Calculated properties

Crystal; Space group; Theory; Remark; Bulk modulus [GPa]
AgNi2Cu3; P6/mmm, no. 191; HSE06; -; 124
Ca3SSe2; Immm, no. 71; r²SCAN; -; 55
PbTa2O6; P4/mmm, no. 123; PBEsol; -; 216
BaMgAlSn2; I-4m2, no. 119; PBEsol; -; 43
MgZr2C; P63/mmc; MACE-MPA-0 (machine-learned potential); -; 75
Ti3ZnCu2Ga6; C2/m, no. 12; PET-OMat-S (machine-learned potential); -; 107
Hf2WPd; P4/mmm, no. 123; HSE06; -; 167
KRbNa2ZrS3Se; Cm; PBEsol; -; 13
LiNb3O8; C2/c, no. 15; PBEsol; -; 103
Rh4PtAl5; P4/mmm, no. 123; PBEsol; -; 210
NbGaF6; P312, no. 149; r²SCAN; doubtful: it relaxed to a cell whose proportions differ from the given one's by over 8%; 12
RbAuF6; R-3, no. 148; PBEsol; -; 12